wurtzite indium nitride in P6₃mc, hexagonal, Zr substitutional on In, q = +1 by HSE06 hybrid DFT -> on-site force constant of Zr (softest direction) 22.0 eV/Å², on-site force constant of Zr (intermediate direction) 24.2 eV/Å², on-site force constant of Zr (stiffest direction) 24.2 eV/Å²